HSE06 on r²SCAN geometries run on amorphous In-Zn-O with In:Zn = 5:1, In atom (bonded to 6 O; 3.06 Å from the defect) at interstitial H (charge -1; as H on metal; nearest metals In at 1.9 Å, In at 2.0 Å, In at 2.9 Å, In at 3.1 Å and In at 3.3 Å) (remark: such values missed their lab check, which had only other elements; a learned potential made the glass; usually not the lowest form at this charge; includes a lasting rearrangement of the glass) finished: ¹¹⁵In NQCC (C_Q) = 156 MHz